First-principles data

Formula & Space group & Functional & Result & measured \\
\hline
zirconium monogermanide (ZrGe) & Fm-3m & r2SCAN & D_calc 6.65 g/cm3; cohesive energy of the solid 5.63 eV per atom; density of states at the Fermi level 0.20 per eV per atom & - \\
mercury(II) telluride (HgTe) & F-43m & r2SCAN+rVV10 & D_calc 7.84 g/cm3; E_compound − E_competing phases -157 meV atom⁻¹; cohesive energy of the solid 1.78 eV per atom; density of states at the Fermi level 0.00 per eV per atom & density 8.07 g/cm³ (coloradoite, natural mineral, specific gravity), cohesive energy 1.6 eV per atom (298 K) \\
Ca2IIrSi & R3m & r2SCAN & D_calc 5.51 g/cm3; E_compound − E_competing phases -27 meV atom⁻¹; cohesive energy of the solid 4.60 eV per atom; density of states at the Fermi level 0.46 per eV per atom & - \\
lithium niobite (LiNbO2) & P63/mmc & rev-vdW-DF2 & D_calc 5.73 g/cm3; E_compound − E_competing phases -119 meV atom⁻¹ & - \\
rock-salt SeZr & - & r2SCAN & D_calc 6.89 g/cm3; cohesive energy of the solid 5.27 eV per atom; density of states at the Fermi level 0.77 per eV per atom & - \\
B2Lu4N2Y & P-3m1 & r2SCAN & D_calc 9.47 g/cm3; E_compound − E_competing phases 88 meV atom⁻¹; cohesive energy of the solid 5.91 eV per atom; density of states at the Fermi level 0.43 per eV per atom & - \\
dirhenium pentoxide (Re2O5) & P6/mmm & r2SCAN & D_calc 5.54 g/cm3; E_compound − E_competing phases 368 meV atom⁻¹; density of states at the Fermi level 0.50 per eV per atom & Re2O5 (tetragonal): density 7 g/cm³ \\
wulfenite (lead molybdenum oxide) & I41/a & r2SCAN & D_calc 6.79 g/cm3; E_compound − E_competing phases -87 meV atom⁻¹; cohesive energy of the solid 5.28 eV per atom & density 6950 kg/m³ (scheelite, 298 K) \\
BiCu2Pt & F-43m & PBEsol & D_calc 13.51 g/cm3; density of states at the Fermi level 0.22 per eV per atom & - \\
AsFO5Th2 & P-1 & r2SCAN+D4 & D_calc 7.45 g/cm3; E_compound − E_competing phases 34 meV atom⁻¹ & - \\
B2BaC4 & Ama2 & r2SCAN & D_calc 3.69 g/cm3; E_compound − E_competing phases -24 meV atom⁻¹; cohesive energy of the solid 6.71 eV per atom & - \\
V3AlC & Pm-3m & PBEsol & D_calc 5.18 g/cm3; density of states at the Fermi level 1.47 per eV per atom & - \\